Calculated properties

According to SevenNet-0 (machine-learned potential), Al₃PAsSb [Cm, No. 8] has a K0 of 70 GPa.

At the r²SCAN level, CoSn [Pm3̄m, No. 221] shows a K0 of 135 GPa.